formula  space group  case  method  mean electron mass [electron masses]  experiment
ordered Ga1.5Al0.5O3  R3, rhombohedral  +3% (0001) biaxial strain, out-of-plane dimension fixed  DFT-PBE  0.22  -
YIn2N3  P-3m1  -  DFT-PBE  0.14  -
α-PbO2-type MgF2  -  -  DFT-PBE  0.52  -
Sn2AsF  Pmn21  -  optB88-vdW  0.24  -
zinc blende AlSb  -  -4.5% (001) biaxial strain, out-of-plane dimension fixed  r²SCAN+rVV10  0.30  unstrained AlSb (zincblende, F-43m): electron mass 0.39 m_e
CdSn3O4  P4mm, tetragonal  -  r²SCAN+D3(BJ)  0.92  -
Li4H4SeSO10  P1, triclinic  -1% axial strain in the [100] direction  DFT-PBEsol  1.11  -
Y2In3BN6  Cm, monoclinic  -  mBJ  0.33  -
Tl12NFBr8  P4/m, tetragonal  -  PW91  0.37  -
wurtzite MgTe  -  +1% axial strain in the [1-100] direction  r²SCAN+rVV10  0.19  -
ordered Ge1.5Si1.5N4  Pm, monoclinic  -  DFT-PBEsol  0.38  -
NaLaZr2O6  I-42m, tetragonal  -  DFT-PBE  1.23  -